According to DFT-HSE06, the Cd_Ga–Sc_Ga complex in GaN (gallium nitride) (charge 0, spin 1/2, about Cs symmetry, nucleus: Ga with 4 N at 1.93 to 1.95 Å, 1.95 Å from the atom with the most spin) has a quadrupole coupling eQVzz/h of ⁶⁹Ga of 14.9 MHz, a field-gradient asymmetry η of 0.22, a net spin on the atom (in its Voronoi cell) of -0.006 electrons, a net s spin on the atom (in its PAW sphere) of -0.005 electrons, a net p spin on the atom (in its PAW sphere) of -0.009 electrons and a net d spin on the atom (in its PAW sphere) of 0.007 electrons.
At the DD-PBE0 on HSE06 geometries level, the Sn_Ga–Oᵢ complex in β-Ga₂O₃ (space group #12) (charge 0, spin 1/2, on the Ga site with 6 O at a mean 2.00 Å, about C1 symmetry, nucleus: Ga with 5 O at 1.83 to 2.22 Å, 2.22 Å from the atom with the most spin) (remark: this charge is never the stable one) shows a quadrupole coupling eQVzz/h of ⁶⁹Ga of 23.3 MHz and a net spin on the atom (in its Voronoi cell) of -0.008 electrons.